DFT results

## LaSbTe (space group P4/nmm), Bi substituting for Sb, 1 in 8
PET-OMat-S (machine-learned potential) results
energy of substitution: 0.2 eV

## rutile titanium dioxide, neutral H interstitial (H_i), 24-atom simulation cell
rSCAN results
theoretical largest gap near E_F: 2.502 eV
theoretical E_LUMO − E_HOMO: 0.000 eV
measured: undoped TiO2 (rutile, P42/mnm): band gap = 3.0 eV

## ScSnGeSbSeS4 (space group P3m1, trigonal)
rVV10 results
hole conductivity effective mass (directional harmonic mean): 0.748 m0
energy of mixing ΔE_mix (reference states: ScSnGeSbSe5 and ScSnGeSbS5, both in space group P3m1): 25.87 meV per atom

## zirconium nitride(10-10) surface (space group P6_3/mmc, hexagonal), 8.2 Å thick
DFT-PBE results
remark: doubtful
electronic density of states near the Fermi level (within about 0.2 eV): 0.344 states/eV per atom

## TaNb2CN2(010) surface (space group Immm, orthorhombic), 6.6 Å thick
r²SCAN+rVV10 results
work function: 3.3 eV

## Hg-1223 (HgBa2Ca2Cu3O8), neutral Cu-on-Ca antisite (Cu_Ca), relative to the pure elements, supercell of 32 atoms
MACE-MPA-0 (machine-learned potential) results
defect formation enthalpy ΔH_f: 6.4 eV

## Sn2SSe(100) surface (space group Pmn2_1, orthorhombic), 4.1 Å thick
DFT-PBEsol results
remark: doubtful: it includes the strain energy of another functional's geometry
surface energy per unit area: 0.3 J/m2

## aluminium sulfide (space group Cc, monoclinic), S-site Cl (Cl_S) (site 3 of 3), substituted fraction x = 1/18
DFT-PBE results
total spin moment per cell: 1 Bohr magnetons
largest atomic spin magnetic moment: 0.219 Bohr magnetons